Simulation summary

compound & case & functional & remark & activation barrier for ferroelectric switching [meV per formula unit] & relative energy of the reversed state (initial state = 0, dopants not redistributed) [meV per formula unit] & spontaneous polarisation along c, taken as half the switched charge [μC cm⁻²] \\
\hline
Pca2₁ HfO$_{2}$ with 3.12% Ca on cation sites, compensated by vacancies on 1.56% of O sites & (001)-oriented film at +1% epitaxial strain, biaxial, one Hf$_{31}$CaO$_{63}$ special quasirandom structure, uniform switching in which polar layers become spacers and vice versa & LDA & not checked against measurements & 38.8 & 16.8 & 50.2 \\